DFT results

HSE06 predicts that a substitutional lutetium impurity at the hafnium site in hafnium(IV) oxide (HfO₂) (space group Pca2₁) (charge +1, spin 1, about C1 symmetry, nucleus: O with 3 Hf at 2.13 to 2.27 Å and 1 O at 2.35 Å, 4.41 Å from the atom with the most spin) (remark: a lower, rearranged state exists; the electron may be partly the host's own) has an isotropic ¹⁷O hyperfine constant A_iso of -26.7 MHz, an axial component of the ¹⁷O hyperfine tensor, (A∥ − A_iso)/2 of -43.3 MHz, a CQ(¹⁷O) of -8.36 MHz, an EFG asymmetry (Vxx − Vyy)/Vzz of 0.06, a spin density integrated over the atom's Voronoi cell of 0.551 electrons and an integrated s spin density inside the atomic PAW sphere of 0.011 electrons.
r2SCAN on HSE06 geometries predicts that a complex of a substitutional nitrogen impurity at the oxygen site and a substitutional magnesium impurity at the aluminum site in theta-aluminum(III) oxide (charge +1, spin 1/2, on the O site with 3 Al at a mean 1.83 Å and the Al site with 6 O at a mean 1.93 Å, about C1 symmetry, nucleus: O with 3 Al at 1.78 to 2.02 Å and 1 Mg at 2.02 Å, 3.08 Å from the atom with the most spin) (remark: in a test radical the isotropic part was over 25% off the all-electron value) has an isotropic ¹⁷O hyperfine constant A_iso of -3.50 MHz and an axial component of the ¹⁷O hyperfine tensor, (A∥ − A_iso)/2 of -2.31 MHz.
PBEsol on HSE06 geometries predicts that a substitutional osmium impurity at the silicon site in α-quartz silicon(IV) oxide (space group P3₂21) (charge -1, spin 3/2, about C2 symmetry, nucleus: O with 2 Si at 1.61 Å, 4.44 Å from the atom with the most spin, mean of 2 alike) has an isotropic ¹⁷O hyperfine constant A_iso of -0.40 MHz, an axial component of the ¹⁷O hyperfine tensor, (A∥ − A_iso)/2 of -0.16 MHz, a CQ(¹⁷O) of -5.21 MHz and a spin density integrated over the atom's Voronoi cell of 0.002 electrons.
HSE06 predicts that W on Zr's site in monoclinic ZrO2 (space group P21/c) (charge 0, spin 1, about C1 symmetry, nucleus: O with 1 W at 2.12 Å and 3 Zr at 2.15 to 2.26 Å, 2.12 Å from the atom with the most spin) has an isotropic ¹⁷O hyperfine constant A_iso of -0.27 MHz, an axial component of the ¹⁷O hyperfine tensor, (A∥ − A_iso)/2 of -2.72 MHz, a CQ(¹⁷O) of -1.97 MHz, an EFG asymmetry (Vxx − Vyy)/Vzz of 0.24, a spin density integrated over the atom's Voronoi cell of 0.058 electrons and a spin-up minus spin-down p occupation in the atom's PAW sphere of 0.014 electrons.